DFT results

Compound; System; Functional; Remark; d_Ga-O [Å]; d_Ga-C [Å]; Minimum adsorbate–substrate bond length d(Ga–O) [Å]; Length of the longest bond from gallium to surface oxygen [Å]; Vertical offset Δz from the highest non-H atom of the pre-adsorption surface [Å]
α-cristobalite SiO2(101) with 4.9 single silanols per nm²; "Ga atom (in C2H6GaO3; bonded to O and C, and to 2 O of the surface) of the adsorbed product of the step O-GaMe2* + O3 → O-GaMe(OOOMe)* (earlier: GaMe3 binds at O-H and loses Me as CH4), coverage 0.61 per nm²"; r²SCAN+rVV10; the product may have lower forms; 1.85; 1.92; 1.81; 2.12; 1.0
OH-terminated m-HfO2(-111) (terminal OH: 2.3 nm⁻², bridging OH: 2.3 nm⁻²); "Ga atom (in C2H6GaO; bonded to O and C, and to 2 O of the surface) of the adsorbed product of the step O-GaEt2* + H2O → O-GaEt(OH)* + C2H6 (earlier: GaEt3 binds at O-H and loses Et as C2H6), coverage 0.76 per nm²"; r²SCAN+rVV10; the product may have lower forms; 1.91; 1.94; 1.83; 1.93; 0.8